Simulation summary

gas-phase reaction Co(acac)2 + SiCl4 → Co(acac)Cl + SiCl3OC(CH3)(CHC(CH3)(O)), acac: acetylacetonate
functional: PW6B95-D3(BJ)//ωB97X-D3(BJ)
remark: not checked against measurements
enthalpy of TS 1 of 2 at 298 K relative to the separated reactants, quartet surface: 27.1 kJ/mol

surface step Si3H8* → SiH3SiH2* + SiH3* on Si-terminated C54-TiSi2(111) with a preadsorbed I coverage of 5.9 nm⁻², lateral cell area: 1.36 nm²
functional: rev-vdW-DF2
remark: this method missed its lab check on clean surfaces' barriers; the layer has a lower arrangement that the search missed; the layer rearranges into a higher form than its reference, and a lower one may exist; it binds differently on the clean surface
coverage-induced shift of the transition-state energy from its clean-surface value, both relative to the gas phase: 1.25 eV

a-In–Ga–Zn–O with cation ratio In:Ga:Zn = 2:1:2, O atom (bonded to 2 In and 1 Ga; 3.50 Å from the defect) at an O vacancy (charge 0; the missing O was bonded to 1 In, 1 Ga and 1 Zn; nearest metals Ga at 1.6 Å, In at 1.6 Å, Zn at 2.0 Å, In at 3.3 Å and Zn at 3.4 Å)
functional: r²SCAN
remark: not checked against measurements; a learned potential made the glass; with the core hole its sign may differ
initial-state chemical shift of the O 1s binding energy from its mean in the defect-free film: -0.22 eV
O 1s binding energy shift in the initial-state approximation, relative to the same atom without the defect: 0.03 eV

a-HfO2 with 6.7 OH per nm², modified by swapping OH for F at 1.7 per nm², recoil ejection of HfF from the surface, whole HfF group kicked along the outward surface normal, 5 Hf–O bonds to the surface, group's Hf atom 3.22 Å below the topmost atom, 1.19 nm² cell, 0 K
functional: PBEsol on r2SCAN geometries
remark: not checked against measurements; a learned potential made the glass
frozen-geometry removal energy E_rem of neutral HfF: 19.44 eV